DFT results

| formula | space group | system | theory | remark | result |
|---|---|---|---|---|---|
| K2BiRuO6 | Fm-3m | - | r²SCAN+SOC | - | N(E) within ~0.2 eV of EF 0.509 states/eV per atom; highest spin moment of any atom 0.794 μB; maximum absolute m_orb over all atomic sites 0.103 μB |
| PtSn | Pm3̄m | - | r2SCAN | - | N(E) within ~0.2 eV of EF 0.498 states/eV per atom; mean magnitude of the group velocity on the Fermi surface 7.736 10⁵ m/s; E − E(P63/mmc) 449.9 meV/atom |
| LiPd₄Sb₃Sr₂ | P4̄m2 | - | revTPSS | doubtful | N(E) within ~0.2 eV of EF 0.406 states/eV per atom |
| TiNb4 | C2/m | +1.6% uniaxial strain along [100] | TASK | - | N(E) within ~0.2 eV of EF 1.198 states/eV per atom |
| NiAgPt5 | R3m | - | r2SCAN | - | N(E) within ~0.2 eV of EF 1.067 states/eV per atom; spin polarization around the Fermi energy -5.89 %; highest spin moment of any atom 0.989 μB |
| NiSbSe₄ | C2/m | - | MS-B86bl | - | N(E) within ~0.2 eV of EF 0.605 states/eV per atom |
| TiSiGe | Fdd2 | +2% uniaxial strain along [100] | r2SCAN | - | N(E) within ~0.2 eV of EF 0.332 states/eV per atom; stress along the uniaxial loading direction (positive for tension) 4.676 GPa |
| Al₄Cu₃La₂Mg | P4̄m2 | - | LDA | - | N(E) within ~0.2 eV of EF 0.726 states/eV per atom |
| PSbTi₂ | P6₃/mmc | +2% [112̄0] uniaxial strain, lateral dimensions fixed | LAK | - | N(E) within ~0.2 eV of EF 0.378 states/eV per atom; strain energy per atom 4.566 meV/atom; stress along the uniaxial loading direction (positive for tension) 3.623 GPa |
| Al₂Au₃La | P6/mmm | - | PBEsol+SOC | - | N(E) within ~0.2 eV of EF 0.546 states/eV per atom |
| Cd₄CuPd₅ | P4/mmm | uniaxial strain ε = +4.5% along [110] | PBEsol | - | N(E) within ~0.2 eV of EF 0.316 states/eV per atom; strain energy per atom 10.62 meV/atom; stress along the uniaxial loading direction (positive for tension) 4.594 GPa |
| TaNiB | Cmcm | at 8 GPa | MVS | - | N(E) within ~0.2 eV of EF 0.308 states/eV per atom |
| Ga₂HfO₆Zn | P6̄m2 | - | rev-vdW-DF2 | - | N(E) within ~0.2 eV of EF 0.111 states/eV per atom |
| Co₂FeNi | P4/mmm | - | PBEsol+SOC | - | N(E) within ~0.2 eV of EF 0.942 states/eV per atom; highest spin moment of any atom 2.600 μB; maximum absolute m_orb over all atomic sites 0.073 μB |
| Mg2ScAs2 | P-3m1 | -3% biaxial strain in the (10-10) plane, other dimensions held | vdW-DF-cx | - | N(E) within ~0.2 eV of EF 0.426 states/eV per atom |
| Ag₂CuN | C2/m | fixed CuAg₂O cell | r2SCAN | - | N(E) within ~0.2 eV of EF 0.361 states/eV per atom |
| CLaMn₂Si₂Y | Cm | - | HSE06 | - | N(E) within ~0.2 eV of EF 0.276 states/eV per atom |
| In3AlSb4 | P4/mmm | - | HSE06 | doubtful | N(E) within ~0.2 eV of EF 0.462 states/eV per atom |
| PdAu4 | Immm | - | HSEsol | - | N(E) within ~0.2 eV of EF 0.230 states/eV per atom |
| CaCu₆Ga₂ | P4/mmm | - | r2SCAN | - | N(E) within ~0.2 eV of EF 0.339 states/eV per atom |
| SbSc₄Te₄ | C2/m | uniaxial strain ε = +1% along [001] | HSE06 | - | N(E) within ~0.2 eV of EF 0.258 states/eV per atom; strain energy per atom 0.537 meV/atom; stress along the uniaxial loading direction (positive for tension) 0.608 GPa |
| Heusler Rh₂SnZr | - | - | WC | - | N(E) within ~0.2 eV of EF 0.932 states/eV per atom; mean magnitude of the group velocity on the Fermi surface 2.918 10⁵ m/s |
| C₄HfTi₅ | P3m1 | at 8 GPa | LDA | - | N(E) within ~0.2 eV of EF 0.342 states/eV per atom |
| Ag₂Co₂Cu₃ | R3m | - | TM | - | N(E) within ~0.2 eV of EF 0.534 states/eV per atom; spin polarization around the Fermi energy -44.38 %; highest spin moment of any atom 1.802 μB |